## free-standing (111) slab of monoclinic (P21/c) HfO2 with 5 cation layers, at -1.5% biaxial strain, bare
r²SCAN+rVV10 results
remark: not checked against measurements
mean cation Bader charge in cation layer 1 (counted from the surface, mean of both faces): 2.62 e
mean cation Bader charge in cation layer 2 (counted from the surface, mean of both faces): 2.65 e
mean cation Bader charge in cation layer 3 (counted from the surface, mean of both faces): 2.65 e

## T-phase (P42/nmc) ZrO2 (110) film with 6 layers of metal ions and vacuum on both sides, indexed on a 3.6 × 3.6 × 5.2 Å cell, with 2 H2O taken up on each face per 26 Å² cell
r²SCAN+rVV10 results
remark: not checked against measurements
mean cation Bader charge in cation layer 1 (counted from the surface, mean of both faces): 2.71 e
mean cation Bader charge in cation layer 2 (counted from the surface, mean of both faces): 2.68 e
mean cation Bader charge in cation layer 3 (counted from the surface, mean of both faces): 2.69 e